Calculated properties

ScSnSbO₆ [P4₂nm] by r²SCAN => mass per unit volume 5.91 g/cm3, energy relative to the most stable decomposition products 0 meV atom⁻¹, cohesive energy of the solid 5.31 eV atom⁻¹
(100) Hf₃As₂ surface [Pnma] by r²SCAN => surface energy σ 1.60 J/m^2
Sr₄Sb₂S [I4̄2d] by r2SCAN+rVV10 => net magnetization 0.00 μ_B/atom
GaGe₂Si₁₅Te₂ [C2/m] by HSE => theoretical minimum direct band gap 1.51 eV
Zn₃BeTe₄ [Pmn2₁] by HSE => theoretical minimum direct band gap 2.63 eV
KNa2BiO4 [P2/c] by HSE => theoretical band-gap energy 2.82 eV
Cu2Si2O5 [C2] by r²SCAN => E_f -2.08 eV atom⁻¹
YMg₃(AsO₄)(SO₄)₃ [P4̄m2] by r²SCAN => modulus of rigidity 52 GPa, E-modulus 135 GPa
Al₂SiTe [I4̄2d] by the study of doping limits (r2SCAN, against HSE06's band edges) => p-type Fermi-level pinning energy above the valence-band maximum 0.48 eV, upper limit of the Fermi level under n-type doping, measured down from the CBM 0.04 eV
Ru₅ZnAl₇ [I4mm] by GGA-PBEsol => modulus of rigidity 107 GPa, E-modulus 270 GPa
LaY2W2N7 [Cmc21] by TASK => theoretical energy difference ΔEg between the smallest direct and fundamental band gaps in TASK 0.23 eV
Co₃PtCu₂ [P3̄m1] by r²SCAN => E_f -0.05 eV atom⁻¹
BiTa₇O₁₉ [P6̄c2] by HSE => theoretical minimum direct band gap 4.52 eV
Zr₂SnO₅ [P2₁/c] by HSE => theoretical band-gap energy 3.14 eV
AgMgSeI [Pca2₁] by HSE => theoretical minimum direct band gap 3.09 eV, theoretical band-gap energy (incl. SOC) 2.89 eV
(032) Mg₁₁InSe₈S₄ surface [P1] by r²SCAN (remark: perhaps lowered by a distortion) => surface energy σ 0.60 J/m^2
CaBi₂O₆ [P3̄1m] by r2SCAN+rVV10 => volume per atom 14.5 Å^3/atom
Ti2Sn2F15 [P1], (100) surface by r2SCAN+U+rVV10 => surface energy σ 0.23 J/m^2
Ta₂MoTe₆ [C2/m] by r2SCAN+D4 => mass per unit volume 8.25 g/cm3, energy relative to the most stable decomposition products 20 meV atom⁻¹, Fermi-level density of states 0.27 per eV per atom
MgZnSe2 [P-4m2] by r²SCAN => mass per unit volume 4.21 g/cm3, energy relative to the most stable decomposition products 10 meV atom⁻¹, cohesive energy of the solid 3.21 eV atom⁻¹
AlRhF₆ [Imma] by r²SCAN => modulus of rigidity 43 GPa, E-modulus 105 GPa
CaLaCoNiAl₄ [P2₁/m] by GGA-PBEsol => modulus of rigidity 45 GPa, E-modulus 111 GPa
2H-gallium(II) sulfide by r²SCAN => modulus of rigidity 16 GPa, E-modulus 39 GPa
Mg₁₂Hf₁₁CrB₄₇C [Cm] by r²SCAN => volume per atom 9.7 Å^3/atom
Ba2Sr2NiFeMo2O12 [Pmmm] by r²SCAN => mass per unit volume 6.22 g/cm3, energy relative to the most stable decomposition products 25 meV atom⁻¹, cohesive energy of the solid 5.66 eV atom⁻¹, Fermi-level density of states 0.18 per eV per atom
Te₃S₂O₁₅ [P2₁/m] by r2SCAN+D4 => E_f -1.03 eV atom⁻¹
(100) SrPoO₃ surface [P2₁2₁2₁] by r²SCAN => surface energy σ 0.62 J/m^2
(100) CaAl₂ON₂ surface [Cmc2₁] by r²SCAN => surface energy σ 1.36 J/m^2
(001) LiMgScNb₆O₁₁ surface [P2₁/m] by r²SCAN (remark: on (001), C next to Sc, H to O and Sc) => r2SCAN E_act for surface dissociation of CH₄ (gas-phase initial state) 0.24 eV, ΔE‡_diss(CH₄*, r²SCAN) 0.56 eV, r²SCAN transition state energy for dissociative chemisorption of CH₄ 0.24 eV
NiAs-type titanium arsenide [P6₃/mmc] by r²SCAN => theoretical band-gap energy 0.00 eV
Ba2Sr2Cu2MgScO5TeSeF [Pmma] by HSE06+D3 => theoretical band-gap energy 2.82 eV
K₃ScBr₆ [C2/c] by r2SCAN+rVV10 => E_f -1.98 eV atom⁻¹